We ran r2SCAN on a (20-21) slab of RuHfGe (P-62m) and found that its γ_surf is 2.0 J m-2. We ran PBEsol on Rh2Sc7Te2 (Imm2) and found that its bulk modulus is 85 GPa.